Simulation summary

KBaFeO3 in Cmce, at 300 K by r²SCAN+U => cubic-to-harmonic force ratio in percent at classical thermal displacements 21, four-phonon percentage of the total scattering rate of heat-carrying phonons 26, wave-like tunneling share of κ_L in percent 36
Zn2Mn3O8 in C2/m, No. 12, at 600 kelvin by r²SCAN+U => cubic-to-harmonic force ratio in percent at classical thermal displacements 20, four-phonon percentage of the total scattering rate of heat-carrying phonons 13, wave-like tunneling share of κ_L in percent 10